Calculated properties

| Compound | Symmetry | System | Functional | Result |
|---|---|---|---|---|
| Ta5NbV2C8 | P2/m | - | r2SCAN | lattice parameter along the a axis 6.224 Å; unit-cell parameter b 3.125 Å; length of lattice vector c 8.794 Å; D_calc 11.61 g/cm3; average nearest-neighbor distance ⟨dNN⟩ 2.185 Å; angle between the a and c axes of the conventional cell 90.05 ° |
| Cu3NbSe2S2 | Cmm2 | - | r2SCAN | maximum first-shell Se–neighbour separation r_max 2.481 Å |
| BaCaZrNbO6 | F-43m | - | PBEsol | average volume per atom 13.6 Å3/atom |
| ZrSn2S6 | - | sheet | PBEsol | mh* (harmonic average over directions) 0.330 m₀ |